Calculated properties

| Formula | Case | Theory | Remark | Result |
|---|---|---|---|---|
| amorphous HfAl2O5 network | reaction Al-O + NH3 → Al-NH2 + H-O of one molecule with one Al-O bond, for one 1.8 Å Al–O bond chosen for its low-energy transition state, attacked Al coordinated by 4 O, leaving O by 3 Al, Al–O–Al angles 120° and 131° to that bond | r²SCAN+rVV10 | this method missed its lab check on reaction energies; a learned potential made the glass; other bonds change too; the search is unsure in glasses with a metal; includes a lasting rearrangement of the glass | energy of reaction from the separated gas molecule and glass, negative when energetically favored -0.12 eV |
| cleavage of hydrogen from surface-bound CHNH, with HCN and H both staying adsorbed, on Mo3Si(110) terminated by silicon | - | optB88-vdW//rev-vdW-DF2 | not checked against measurements | reaction energy for separately adsorbed reactants and products 0.38 eV |
| biaxially strained (−3.0%) clean Si(001)-(2×1) | reaction Sn (adatom) + Si (top layer) → Sn (top layer) + Si (adatom) (an adatom's exchange into the top layer), surface cell area 2.22 nm² | HSE06-D3(BJ)//r²SCAN+rVV10 | not checked against measurements | net energy change on reaction, ΔE 0.64 eV; reaction energy for forming the product at the most favourable site found 0.28 eV |
| OH-covered a-SiO2 with 4.1 OH nm⁻² | reaction O-SiH(NMe2)2* → O-SiH2(NMe2)* + MeN=CH2 (β-hydride elimination; following O-H* + SiH(NMe2)3 → O-SiH(NMe2)2* + HNMe2; the grafted Si is bonded to one O of the surface), surface cell area 1.45 nm² | r²SCAN+rVV10 | not checked against measurements; one patch of a glass that a learned potential made | energy of reaction to the separated products 2.36 eV; reaction energy to separated products at the most favorable site found 2.13 eV; ΔE(ads. products), pre-desorption reaction energy 1.58 eV; energy of desorption of the gaseous product 0.78 eV |